Simulation summary

AgPdBr5 (C2/c) / HSE06 / calculated band gap 0.20 eV
LiBaAuSe2 (Cmme) / HSE06 / calculated band gap 1.71 eV